Simulation summary

compound & symmetry & case & method & result \\
\hline
Hf4Ru5Zn & P4/mmm & under an applied pressure of 5 GPa & r2SCAN+SOC & N(E) within ~0.2 eV of EF 0.329 states/eV per atom \\
Sr2PtPd3Ga4 & P-4m2 & - & AM05 & N(E) within ~0.2 eV of EF 0.577 states/eV per atom \\
Mn2NiSn & P4/mmm & - & LDA+SOC & N(E) within ~0.2 eV of EF 0.946 states/eV per atom; maximum local spin moment 2.862 μB; largest single-atom μ_orb (magnitude) 0.020 μB \\
Mg2ZrRh4Ge & P4/mmm & - & DFT-PBEsol & N(E) within ~0.2 eV of EF 0.270 states/eV per atom; Hill shear modulus 68.71 GPa; Young's modulus (Voigt–Reuss–Hill average) 182.1 GPa; C11 262.7 GPa; C12 107.4 GPa; C13 150.2 GPa \\